Simulation summary

r²SCAN+rVV10 gives a lone Ni ad-atom on Os(0001) a shortest distance to an Os atom at the transition state of the lowest-barrier hop of 2.33 angstrom, a perpendicular height at the transition state for the most favourable hop, referenced to the clean surface's highest atom of 1.85 angstrom, a Bader charge at the saddle point of the lowest-barrier hop of 0.10 e and an absolute Hirshfeld spin moment of the adatom at the saddle point of the easiest hop of 0.00 μB.